At the HSE06 on r²SCAN geometries (VASP) level, one Sc atom in place of Si at a (4,4) stacking fault (quadruple Shockley type) on the (0001) plane of silicon carbide (P6₃mc) (charge state -1 in 4H, measured from its bulk cubic site on whichever side of the polar fault is lower in energy, Zhdanov numbers listed towards the Si-terminated face) (remark: not checked against measurements; uncertain by about 0.01 eV from the potential step across the fault) shows a site energy (0.9 Å from the fault's middle towards the anion face, in hexagonal stacking) of 0.370 eV and a site energy (1.6 Å from the fault's middle towards the cation face, in cubic stacking) of 0.149 eV.
At the HSE06 on r²SCAN geometries (VASP) level, substitutional B on the Ge site at the (111) intrinsic stacking fault in germanium (Fd-3m) (charge state 0, carrier included as in heavily doped material, relative to the bulk site) (remark: not checked against measurements; the cell has little or no gap) shows a site energy (0.4 Å from the fault's middle, in hexagonal stacking) of 0.030 eV, a site energy (2.9 Å from the fault's middle, in hexagonal stacking) of 0.026 eV and a site energy (3.7 Å from the fault's middle, in cubic stacking) of -0.016 eV.